Calculated properties

CTe2 (P42/mnm); LDA; calculated lowest direct band-gap energy E$_{dir}$: 1.469 eV